First-principles data

Formula; Case; Theory; Remark; r(C–O) for the bond formed, product structure [angstrom]
hydroxylated (0001) surface of hexagonal La₂O₃ with 10.0 OH groups per nm²; "reaction Ru(dmbd)(CO)3 → RuC9H10O3* (in which the surface's O-H bond parts; Ru(dmbd)(CO)3 = tricarbonyl(2,3-dimethylbutadiene)ruthenium), lateral cell area: 1.20 nm²"; r2SCAN+rVV10; "the slab has a lower form; the surface has many forms, and lower ones may exist"; 1.33